Calculated properties

Formula & Space group & Case & Method & Remark & Result & experiment \\
\hline
Ga$_2$PAs & P3m1 & - & GFN1-xTB (tight binding) & without LO-TO splitting & highest phonon wavenumber at q = 0 (without LO–TO splitting) 301 cm^-1 & - \\
CdAl$_2$S$_4$ & Fd$\bar{3}$m & on the lattice of ZnAl2S4 & PET-OMat-S (machine-learned potential) & - & softest optical mode frequency at q = 0 (negative if unstable) 85.01 cm^-1 & - \\
Zn$_2$Hg$_2$SeTe$_3$ & Pmm2 & - & PW91 & - & theoretical band gap 0.0 eV & - \\
Ga$_2$AlAs$_3$ & Cm & Cm order with 44% unlike pairs & PBE & - & heat of formation -0.4 eV/atom & - \\
VFeNi$_6$ & Fm$\bar{3}$m & - & PET-OMat-S (machine-learned potential) & - & heat of formation -0.1 eV/atom & - \\
WVO$_4$ & Cmmm & - & PET-OMat-S (machine-learned potential) & doubtful: it relaxed to a cell whose proportions differ from the given one's by over 8% & Hill-averaged shear modulus G$_H$ 81.82 GPa; VRH-averaged elastic modulus E 217.4 GPa; ν$_H$ 0.328; longitudinal wave speed c$_L$ in a polycrystal 6.664 km/s; polycrystalline shear wave velocity 3.369 km/s; Debye temperature derived from elastic moduli 498.6 K & - \\
hexagonal Ge2Sb2Te5 & P-3m1 & +2% uniaxial strain along [11-20], other dimensions held & HSE06@PBE & - & theoretical minimum direct band gap 0.541 eV & unstrained Ge2Sb2Te5 (hexagonal, P-3m1): optical gap 0.5 eV \\
Zr2CAl MAX phase & P63/mmc & - & SevenNet-0 (machine-learned potential) & - & bulk modulus K 121 GPa & - \\